the reaction SiH3N(CH3)2* → N(CH3)2* + SiH3* on Si-terminated C49-TiSi2(021) (axes a < c < b) by rev-vdW-DF2 (remark: this method missed its lab check; the surface itself rearranges; the barrier may be too low, as DFT didn't follow the whole path) → intrinsic activation energy of the surface step, from the adsorbed reactant 0.58 eV, transition-state energy relative to the gas-phase reactant -0.71 eV
amorphous oxide of In and Zn in the atomic ratio 1:2, Zn atom (bonded to 4 O; 2.05 Å from the defect) at an O vacancy holding one H (charge -1; as H on metal; the missing O was bonded to 2 In and 2 Zn; nearest metals Zn at 1.9 Å, Zn at 2.0 Å, In at 2.2 Å, In at 2.4 Å and Zn at 3.3 Å) by r2SCAN meta-GGA (remark: not checked against measurements; a learned potential made the glass; it may ionize in a larger cell; metals trap two of the electrons, and in HSE06 such forms are almost never as stable as charge +1; without the cell's charged background, about 0.2 eV higher per unit of positive charge; with the core hole its sign may differ) → initial-state Zn 1s binding energy relative to the average for zinc in the defect-free film 0.29 eV, defect-induced initial-state shift in the Zn 1s binding energy of the same atom 0.12 eV
ZnNi3B2 (C2/m), crystal structure from r²SCAN, cell edges b, c, a in order of increasing length by PBEsol + Boltzmann transport with a constant mean free path (remark: not checked against measurements) → three-axis average of the transverse orbital MR at a field-mean free path product of 100 T nm 1.3 %, three-axis average of the transverse orbital MR at a field-mean free path product of 1000 T nm 38 %, orbital magnetoresistance with field parallel to current (average of three axes, B times mean free path = 100 T nm) 0.72 %, orbital magnetoresistance with field parallel to current (average of three axes, B times mean free path = 1000 T nm) 19 %
monoclinic zirconium oxide, nitrogen interstitial (N_i), charge -1, on the O site with 3 Zr at 2.05 to 2.16 Å, atom: N with 1 O at 1.49 Å and 3 Zr at 2.11 to 2.17 Å, part of the defect by r²SCAN ΔSCF (remark: such values missed their lab check) → ΔE_B(N 1s) relative to N_O (q = -1) 2.07 eV, N 1s BE shift due to initial-state effects, relative to the N-on-O defect at q = -1 1.69 eV, final-state contribution to the N 1s core-level shift relative to N on the O site in charge state -1 0.38 eV
hydroxylated m-HfO2(-111) (2.3 terminal OH and 2.3 μ-OH per nm²), band of the O-H stretch of OH bonded to Hf (one mode per cell) at the reacting site before the step O-H* + SiMe3(NMe2) → O-SiMe3* + HNMe2, lateral cell size 1.3 nm² by DFT (PBEsol) → average bond length for the stretching mode 0.972 angstrom
the gas-phase dissociative ionization e⁻ + Ru(CO)2(PF3) → Ru(CO)2⁺ + PF3 + 2 e⁻ by r²SCAN-D4//ωB97X-D3(BJ) (remark: not checked against measurements) → thermochemical threshold E_th(0 K) 9.33 eV
Ga2O3 in the amorphous phase, Ga atom (bonded to 6 O; 3.28 Å from the defect) at an O vacancy holding two H (charge 0; as two H on metals; the missing O was bonded to 3 Ga; nearest metals Ga at 1.8 Å, Ga at 1.8 Å, Ga at 2.5 Å, Ga at 3.1 Å and Ga at 3.5 Å) by HSE06 on r²SCAN geometries (remark: such values missed their lab check; a learned potential made the glass) → ⁷¹Ga quadrupolar coupling constant C_Q 9.6 MHz
SiH2F2* dissociation to SiH2F* + F* at the (211) surface of iridium by RPBE//rev-vdW-DF2 (remark: it probably has a faster way to split) → transition-state energy relative to the gas-phase reactant 0.95 eV
silicon dioxide (SiO2) (P3121), alpha-quartz, compressed in the [2-1-10] direction with the remaining stresses relaxed to zero by r2SCAN meta-GGA → volumetric strain (expansion positive) under 0.8% compressive strain -0.6 %, volumetric strain (expansion positive) under 2% compressive strain -1.5 %, volumetric strain (expansion positive) under 4% compressive strain -2.9 %, volumetric strain (expansion positive) under 6% compressive strain -4.4 %, volumetric strain (expansion positive) under 8% compressive strain -6.0 %, volumetric strain (expansion positive) under 10% compressive strain -7.5 %
amorphous oxide of In and Zn in the atomic ratio 1:3, Zn atom (bonded to 4 O at 1.92 to 2.03 Å), undefected host, quenched structure no. 1 by LAK on r²SCAN geometries (remark: such values missed their lab check; a learned potential made the glass) → ⁶⁷Zn quadrupolar coupling constant C_Q -15.2 MHz
splitting of Mo(PF3)5* into Mo(PF3)4* and PF3* on the tetragonal MoSi2(112) surface with silicon as the outermost layer by harmonic transition-state theory on r²SCAN+rVV10//rev-vdW-DF2 (remark: the same calculation in rev-vdW-DF2 missed its lab check on barriers) → 200 °C forward rate constant, log10(k/s⁻¹) -1.0, 300 °C forward rate constant, log10(k/s⁻¹) 1.7, 400 °C forward rate constant, log10(k/s⁻¹) 3.5
Re at the Σ7 symmetric tilt grain boundary of bcc Mo with boundary plane (321) and tilt axis [-111], area per solute atom of 0.93 nm² by r2SCAN meta-GGA (remark: only its sign was checked against measurements) → ΔW_sep per solute atom (Rice-Wang), as-cleaved solute site, negative for embrittlement 0.40 eV, Δ(2γ_int), solute left at its as-cleaved site 0.07 J m-2